{"compound": "Sn2SiSeS3", "space_group": "Cm", "method": "PBEsol", "V/N [A^3/atom]": 26.2}
{"compound": "LaYIrGa", "space_group": "Amm2", "system": "(010) surface, 10.4 Å film", "method": "r²SCAN+SOC", "E_surf [J m⁻²]": 1.04}
{"compound": "SrIrNiZn", "space_group": "R3m", "method": "HSE06", "calculated band gap [eV]": 0.00}
{"compound": "Ru3Co2Ni2", "space_group": "Cm", "system": "(010) facet, film 6.4 angstroms in thickness", "method": "MACE-MPA-0 (machine-learned potential)", "E_surf [J m⁻²]": 2.60}
{"compound": "aluminate sodalite Cd4Al6O12S", "system": "neutral Cd antisite on the Al site, 46 atoms/cell", "method": "r²SCAN", "average outward breathing displacement of the defect's nearest neighbours [Å]": 0.306, "maximum change in position of a host atom [Å]": 0.402}
{"compound": "Y2Zn8InGa", "space_group": "Immm", "method": "r²SCAN", "ΔH_f [eV/atom]": -0.32}
{"compound": "CdAlSbSe", "space_group": "R3m", "system": "Bi incorporated on the Sb sublattice, 1 in every 16 substituted", "method": "GAM", "remark": "doubtful: it includes the strain energy of another functional's geometry", "substitution energy [eV]": 0.57}
{"compound": "YCu2Si2", "space_group": "Fmmm", "method": "r²SCAN", "elastic-constant Debye temperature T_D [K]": 491.6}
{"compound": "Hf2SnSSe5", "space_group": "P3m1", "system": "Al incorporated on the Sn sublattice, 1 in every 4 substituted", "method": "PBEsol", "calculated E_gap (HOMO-LUMO) [eV]": 0.000}
{"compound": "B19 MoRh", "system": "(001) facet, film 4.8 angstroms in thickness", "method": "HSE06", "remark": "doubtful: it includes the strain energy of another functional's geometry", "E_surf [J m⁻²]": 2.49}
{"compound": "Sc4In2O", "space_group": "I4/mmm", "system": "(001) surface, 7.5 Å film", "method": "PBEsol", "E_surf [J m⁻²]": 0.78}
{"compound": "Au2Zn3Sn2", "space_group": "P6_3/mmc", "system": "Ga incorporated on the Sn sublattice, 1 in every 12 substituted", "method": "SevenNet-0 (machine-learned potential)", "substitution energy [eV]": -0.15}